Simulation summary

r2SCAN meta-GGA predicts that FeCoMn [Pnma] (+2% uniaxial deformation along [010]) has a unit cell dimension a of 4.225 Å, a b lattice parameter of 3.941 Å, a c lattice constant of 7.293 Å, a theoretical density of 9.282 g/cm^3, an average nearest-neighbor distance of 2.414 Å and a shortest Fe–neighbor distance in the first coordination shell of 2.411 Å.
r2SCAN meta-GGA gives CdHgSTe [P3m1] ((112̄0) plane strained biaxially by +0.5%) a unit cell dimension a of 4.414 Å, a c lattice constant of 7.271 Å, a theoretical density of 6.431 g/cm^3, an average nearest-neighbor distance of 2.642 Å, a shortest Hg–neighbor distance in the first coordination shell of 2.575 Å and a distance from Hg to its farthest first-shell neighbor of 2.793 Å.
HSE06+D3 predicts that BiAsSe₃ [R3m] has a unit cell dimension a of 3.932 Å, a c lattice constant of 28.89 Å, a theoretical density of 6.707 g/cm^3 and an average nearest-neighbor distance of 2.743 Å.
r2SCAN meta-GGA predicts that Fe₈Zn [I4/mmm] has a unit cell dimension a of 8.535 Å, a c lattice constant of 2.939 Å, a theoretical density of 7.945 g/cm^3 and an average nearest-neighbor distance of 2.470 Å.